Simulation summary

Crystal & Space group & Case & Functional & Np Mössbauer isomer shift with respect to NpAl2 [mm/s] \\
\hline
RbPb2NpI8 & P2/m & 237Np Mössbauer spectrum & r²SCAN & 29 \\
sodium neptunium bromide Na2NpBr6 & P42/mnm & 237Np Mössbauer spectrum & r²SCAN & -2 \\
cesium rubidium neptunium bromide CsRbNpBr6 & P-31c & 237Np Mössbauer spectrum & r²SCAN & -2 \\
cesium barium neptunium iodide CsBa2NpI8 & P2/m & 237Np Mössbauer spectrum & r²SCAN & 29 \\